{"compound": "ReGeSb", "space_group": "P4/nmm", "method": "PBEsol", "formation energy [eV per atom]": 0.26}
{"compound": "Ag6Ga7O14", "space_group": "R-3", "method": "r2SCAN", "formation energy [eV per atom]": -1.42}
{"compound": "Ta₇N₉", "space_group": "P321, no. 150", "method": "r2SCAN", "formation energy [eV per atom]": -1.09}
{"compound": "Ag₁₁Be₂Al₁₁Te₂₄", "space_group": "C2, no. 5", "method": "HSEsol", "formation energy [eV per atom]": -0.45}
{"compound": "TlScZr₂Se₆", "space_group": "P3̄1m, no. 162", "method": "r2SCAN", "formation energy [eV per atom]": -1.53}
{"compound": "CdZnS₂", "space_group": "P2/m, no. 10", "method": "r²SCAN+rVV10", "formation energy [eV per atom]": -0.82}
{"compound": "MgPd₅Si", "space_group": "P4/mmm, no. 123", "method": "r2SCAN", "formation energy [eV per atom]": -0.60}
{"compound": "Co₅MnAu₆O₁₂", "space_group": "C2/m, no. 12", "method": "r²SCAN+U", "formation energy [eV per atom]": -0.93}
{"compound": "CsGaS₂-mC16", "space_group": "C2/c, no. 15", "method": "HSE06", "formation energy [eV per atom]": -1.19}
{"compound": "HfSn₆O₈", "space_group": "R3̄, no. 148", "method": "r2SCAN", "formation energy [eV per atom]": -1.79}
{"compound": "Sr₄PtTi₃O₁₂", "space_group": "P4/mmm, no. 123", "system": "spin-unpolarized", "method": "r2SCAN", "formation energy [eV per atom]": -3.04}
{"compound": "rock-salt cadmium sulfide", "method": "PBEsol", "formation energy [eV per atom]": -0.55, "lab value": "CdS (greenockite, P63mc): formation enthalpy = -161.9 kJ/mol (298.15 K)"}
{"compound": "Ba₃BiO₅", "space_group": "Pmn2₁, no. 31", "method": "r²SCAN+rVV10", "formation energy [eV per atom]": -2.40}
{"compound": "GdScS3", "space_group": "Pnma", "method": "r2SCAN", "formation energy [eV per atom]": -2.24}
{"compound": "Tl₂Al(BO₃)₃", "space_group": "C2/c, no. 15", "method": "r²SCAN+rVV10", "formation energy [eV per atom]": -2.17}
{"compound": "zinc silicon nitride", "space_group": "P4₁2₁2, no. 92", "method": "r2SCAN", "formation energy [eV per atom]": -0.92}